ordered NiSe1.5S0.5 (No. 12), sheet, 1 layer by rVV10 → formation energy -0.15 eV/atom
MgLa3Pt2AuIn2 (No. 38) by r²SCAN → formation energy -0.98 eV/atom
Ti2RuAu (No. 123) by GGA-PBEsol → formation energy -0.53 eV/atom
ordered Cs0.5Na2.5Bi (No. 156) by HSE06 → formation energy -0.43 eV/atom
Ti2Bi (No. 139) by HSE06 (remark: doubtful: it includes the strain energy of another functional's geometry) → formation energy -0.19 eV/atom
Sc4Bi4TeSe3 (No. 107) by r2SCAN+SOC (remark: doubtful: it includes the strain energy of another functional's geometry) → formation energy -0.93 eV/atom
HfZrSe3Te (No. 12) by r2SCAN-L (remark: doubtful: it includes the strain energy of another functional's geometry) → formation energy -1.35 eV/atom
Ag4Zn (No. 12) by r2SCAN+SOC (remark: doubtful: it includes the strain energy of another functional's geometry) → formation energy -0.01 eV/atom
AcZn2VN4 (No. 121) by r2SCAN+SOC (remark: doubtful: it includes the strain energy of another functional's geometry) → formation energy -0.83 eV/atom
Zr3Ti3Sn2Pb (P-62m) by r²SCAN → formation energy -0.42 eV/atom
ordered GaSe0.5S0.5 (No. 160), sheet, 1 layer by PET-OMAD-S (machine-learned potential) (remark: doubtful: it includes the strain energy of another functional's geometry) → formation energy -0.59 eV/atom
Ta4AlS8 (No. 216) by GGA-PBEsol → formation energy -1.13 eV/atom
HfNb2Sn (No. 11) by r2SCAN+D3(BJ)+SOC (remark: doubtful: it includes the strain energy of another functional's geometry) → formation energy -0.23 eV/atom
Ru2CoNi (No. 187) by GGA-PBEsol → formation energy 0.14 eV/atom
Th2Pd2In (No. 127) by r2SCAN+D3(BJ)-ATM+SOC (remark: doubtful: it includes the strain energy of another functional's geometry) → formation energy -0.86 eV/atom
InSbNb2O8 (No. 5) by WC (remark: doubtful: it includes the strain energy of another functional's geometry) → formation energy -2.15 eV/atom